Simulation summary

| Formula | System | Method | Remark | Result |
|---|---|---|---|---|
| Si(111) covered by 1 ML Cl (one per top Si atom) | etch step (*Si)SiCl3 → *SiCl + SiCl2(g) (SiCl2 leaving; once the site has reacted with 2 HCl), 1.15 nm² cell | rev-vdW-DF2//r2SCAN+rVV10 | not checked against measurements; includes the strain of a crowded layer | ΔEr for forming the adsorbed products, before they desorb -0.16 eV |
| bare Mo(110) | reaction HexSH → C6H13* + S* + H* (in which further bonds part too; HexSH = hexanethiol), 1.12 nm² cell | optB88-vdW//r2SCAN+rVV10 | not checked against measurements; other bonds change too | reaction energy to the adsorbed products, relative to the separated reactants -4.78 eV |
| Ta(CH3)2Cl(ads) → Ta(CH3)Cl(ads) + CH3(ads) on Al3Ta(110) with Al termination | - | rev-vdW-DF2 | this method puts whole depositions too far uphill | ΔE_rxn (species adsorbed separately) 0.11 eV |
| (3 NH2 + 1 NH3) per 4 top Al atoms on AlN(0001) | reaction N-H* + Hf(MeCp)2Me(OMe) → N-Hf(MeCp)2(OMe)* + CH4 (Hf(MeCp)2Me(OMe) = methoxo(methyl)bis(methylcyclopentadienyl)hafnium), 1.00 nm² cell | r2SCAN+rVV10 | not checked against measurements; the polar slab has an unscreened field | reaction energy to the adsorbed products, relative to the separated reactants -0.12 eV; overall reaction energy, separated reactants to separated products 0.13 eV; overall reaction energy, separated reactants to separated products (annealed surface) 0.00 eV; by-product desorption energy 0.25 eV |
| dissociation of adsorbed CH2 into adsorbed CH and H on I-precovered Ir(111) (5.8 I atoms per nm²) | 1.03 nm² cell | rev-vdW-DF2 | not checked against measurements; an adsorbed state may be short-lived | ΔE_rxn (species adsorbed separately) -0.65 eV |
| CH2NCH2* dissociation into CH2N* and CH2* on the Hf/N-terminated HfN(100) surface | - | RPBE//rev-vdW-DF2 | not checked against measurements; the program warned about an electronic state | ΔE_rxn (species adsorbed separately) 0.10 eV |
| H-terminated 4H-SiC(0001) (one H per surface Si atom) | etch step (*C)3SiH + F(g) → (*C)3Si• + HF(g) (F• taking H), 0.98 nm² cell | HSE06-D3(BJ)//r2SCAN+rVV10 | not checked against measurements; on the hexagonally stacked one of this polytype's two terraces | overall reaction energy (isolated reactants to isolated products) -1.96 eV; energy of the adsorbed products relative to the separated reactants -2.16 eV; desorption energy of the gas-phase product 0.20 eV |
| amorphous Al2O3 with 7.2 OH per nm² | reaction O-[C4H12NSi]* + WCl5 → O-WCl4* + [C4H12NSi]Cl at a full inhibitor layer of bis(dimethylamino)dimethylsilane (bound by SiMe2(NMe2)2 + H* → SiC4H12N* + C2H7N; 1.8 per nm²), 1.11 nm² cell | HSE06-D3(BJ)//r2SCAN+rVV10 | not checked against measurements; one patch of a glass that a learned potential made; the slab has a lower form | reaction energy to the adsorbed products, relative to the separated reactants -1.52 eV; overall reaction energy, separated reactants to separated products -0.91 eV |
| Ta(NH2)I* → TaI* + NH2* on the N-terminated ε-TaN(10-11) surface | - | r2SCAN+rVV10//rev-vdW-DF2 | this method puts whole depositions too far uphill | ΔE_rxn (species adsorbed separately) -0.05 eV |
| *AlHCl2 → *AlCl2 + *H over Ni(111) | - | rev-vdW-DF2 | this method puts whole depositions too far uphill | ΔE_rxn (species adsorbed separately) -0.83 eV |
| reaction Cu(hfac)* + H* → Cu* + Hhfac* on Cu(111) | Hhfac: hexafluoroacetylacetone (enol), hfac: hexafluoroacetylacetonate | optB88-vdW//rev-vdW-DF2 | this method puts whole depositions too far uphill | ΔE_rxn (species adsorbed separately) 0.69 eV |
| the reaction Ni(acac)* → Ni* + acac* on Al/Ni-terminated NiAl(110) | acac: acetylacetonate | RPBE//rev-vdW-DF2 | this method puts whole depositions too far uphill | ΔE_rxn (species adsorbed separately) 0.46 eV |
| reaction IrCp(CO)2* → Ir(cyclo[CCHCHCHCH])(CO)2* + H* on Si-terminated IrSi(011) (axes b < a < c) | - | RPBE//rev-vdW-DF2 | this method puts whole depositions too far uphill | ΔE_rxn (species adsorbed separately) -0.51 eV |
| the reaction CH3C(O)CHC(CH2)O* → CH2C(O)CHC(CH2)O* + H* on Si-terminated PtSi(011) (axes b < a < c) | - | optB88-vdW//rev-vdW-DF2 | not checked against measurements | ΔE_rxn (species adsorbed separately) -0.30 eV |
| hydroxylated m-ZrO2(-111) surface (4.5 bridging OH/nm²) | reaction [C2H3O2]* + Hf(NMe2)4 → NMe2* + [C2H3O2]Hf(NMe2)3* (Hf(NMe2)4 = tetrakis(dimethylamido)hafnium) at a full inhibitor layer of acetic acid (bound by AcOH + OH* → C2H3O2* + H2O; 4.5 per nm²), less one molecule per cell,, 1.33 nm² cell | HSE06-D3(BJ)//r2SCAN+rVV10 | not checked against measurements; in the adsorbed product the ligand only bridges to the surface | reaction energy to the adsorbed products, relative to the separated reactants -0.62 eV |
| reaction Ru(CO)3* → Ru(CO)2* + CO* on Ru/Si-terminated CsCl-type RuSi(110) | - | RPBE//rev-vdW-DF2 | this method puts whole depositions too far uphill | ΔE_rxn (species adsorbed separately) -0.26 eV |
| the reaction SiBr2* → SiBr* + Br* on Si-terminated tetragonal WSi2(112) | - | r2SCAN+rVV10//rev-vdW-DF2 | not checked against measurements | ΔE_rxn (species adsorbed separately) -0.34 eV |
| amorphous HfO2 with 6.7 OH per nm² | reaction HfCl4 → HfCl3* + Cl* at a full inhibitor layer of aniline (bound by aniline + OH* → C6H6N* + H2O; 4.2 per nm²), 1.19 nm² cell | r2SCAN+rVV10 | not checked against measurements; one patch of a glass that a learned potential made; other bonds change too | reaction energy to the adsorbed products, relative to the separated reactants 0.81 eV |
| the reaction Ti(NH2)Br* → Ti(NH)Br* + H* on N/Ti-terminated TiN(100) | - | optB88-vdW//rev-vdW-DF2 | this method puts whole depositions too far uphill | ΔE_rxn (species adsorbed separately) 0.58 eV |
| the reaction HCOOH* → CHOH* + O* on Rh(111) precovered with 3.0 CH2CHCH2 per nm² | 1.01 nm² cell | r2SCAN+rVV10//rev-vdW-DF2 | not checked against measurements; the slab's lower magnetic state isn't used | ΔE_rxn (species adsorbed separately) 0.02 eV |
| cleavage of chlorine from surface-bound SiCl3I, with SiCl2I and Cl both staying adsorbed, on tetragonal MoSi2(112) terminated by silicon | - | RPBE//rev-vdW-DF2 | not checked against measurements | ΔE_rxn (species adsorbed separately) -1.40 eV |
| clean Si(001)-(2×1) surface with Sb as the topmost atomic layer | reaction Si (adatom) + Sb (top layer) → Si (top layer) + Sb (adatom) (an adatom's exchange into the top layer), 2.36 nm² cell | RPBE//r2SCAN+rVV10 | not checked against measurements | energy of the products relative to the reactants -0.40 eV; reaction energy to the product, at the best site found -0.51 eV |
| reaction between adsorbed Al(CH3CH(CH2)CH3)3I and adsorbed ScI2 that produces adsorbed Al(CH3CH(CH2)CH3)2I and adsorbed Sc(CH3CH(CH2)CH3)I2 on Al3Sc(111) terminated by aluminum and scandium | - | rev-vdW-DF2 | this method puts whole depositions too far uphill; an adsorbate has partly split | ΔE_rxn (species adsorbed separately) -0.88 eV |
| GeO2 (amorphous) | reaction Ge-O + H2O → Ge-OH + H-O of one molecule with one Ge-O bond, at one 1.75 Å bond picked as typical, with the attacked Ge bonded to 4 O, and the leaving O to 2 Ge at an angle of 132° to the bond | PBE0-D3(BJ) on r2SCAN+rVV10 geometries | the same calculation in r2SCAN+rVV10 missed its lab check on reaction energies; a learned potential made the glass; the attacked bond doesn't fully break | reaction energy relative to the gas-phase molecule and the pristine glass (negative = exothermic) 0.30 eV |
| TiSi(210) surface step from SiH4* + Cl* to SiH3* + HCl* (reaction on the Si-terminated slab, bulk cell b < c < a) | - | optB88-vdW//rev-vdW-DF2 | not checked against measurements | ΔE_rxn (species adsorbed separately) 1.27 eV |
| clean tungsten (110) surface | reaction AlMe2(OiPr) → AlMe(OiPr)* + Me* (AlMe2(OiPr) = isopropoxodimethylaluminium) at a full inhibitor layer of acetylacetone (enol) (bound by Hacac → C5H7O2* + ½ H2; 2.7 per nm²), 1.48 nm² cell | optB88-vdW//r2SCAN+rVV10 | not checked against measurements | reaction energy to the adsorbed products, relative to the separated reactants 0.25 eV |
| surface reaction CHOH_ads → COH_ads + H_ads on single-crystal Pt(111) | - | rev-vdW-DF2 | not checked against measurements | ΔE_rxn (species adsorbed separately) -0.60 eV |
| disordered RuO2 layer on Ru(0001), with 3.8 OH per nm² (a model of ruthenium's native oxide) | reaction O-H* + Hf(NMe2)4 → O-Hf(NMe2)3* + HNMe2 (Hf(NMe2)4 = tetrakis(dimethylamido)hafnium) at a full inhibitor layer of (dimethylamino)trimethylsilane (bound by SiMe3(NMe2) + H* → SiC3H9* + C2H7N; 2.5 per nm²), 1.57 nm² cell | rev-vdW-DF2//r2SCAN+rVV10 | not checked against measurements; a surface atom is drawn up, over an unknown barrier; its electronic state is in doubt; one patch of a glass that a learned potential made; the separated products may be too high | overall reaction energy, separated reactants to separated products 0.08 eV |
| α-cristobalite SiO2(101) with 4.9 single silanols per nm² | reaction O-H* + Zr(NEtMe)4 → O-Zr(NEtMe)3* + HNEtMe (first ligand exchange), 1.63 nm² cell | ωB97M-V//r2SCAN+rVV10 | not checked against measurements | reaction energy for the lowest-energy site found, between separated reactants and separated products -2.12 eV |
| Si(001) 2×1 surface with the first layer replaced by Ge, without co-adsorbates | reaction Ge2H5* → GeH2* + GeH3* (decomposition of an adsorbed fragment; the group's GeH3 moves to a surface Ge atom that is three or more bonds from its site, and its Ge atom bonds to a surface Ge atom that is bonded to its site) at the two atoms of one dimer (Ge-Ge2H5 and Ge-H), 2.36 nm² cell | HSE06-D3(BJ)//r2SCAN+rVV10 | not checked against measurements | reaction energy to the product, at the best site found -0.47 eV |
| reaction Ru(C2H5)Cp(CO)2* + O* → Ru(C2H4)Cp(CO)2* + OH* on Ru(10-15) | - | r2SCAN+rVV10//rev-vdW-DF2 | this method puts whole depositions too far uphill | ΔE_rxn (species adsorbed separately) -1.38 eV |
| Ti(0001) with a terrace Br density of 0.8 per nm² | etch step *TiBr2 + *Br → TiBr3(g) (the Ti is an adatom, and takes Br from the terrace), 1.19 nm² cell | RPBE//r2SCAN+rVV10 | not checked against measurements; its electronic state is in doubt; r2SCAN+rVV10's magnetism here may be an artefact | ΔE_reaction (product adsorbed, most stable form found) 0.30 eV |